Simulation summary

LDA gives C54 TiGe2(1 0 0) (5.0 Å film) an average DOS within approximately ±0.2 eV of the Fermi level of 0.727 states/eV per atom.
r2SCAN+rVV10 gives an isolated sheet of Br3 Cl3 V2 (remark: doubtful) a workfunction of 6.20 eV.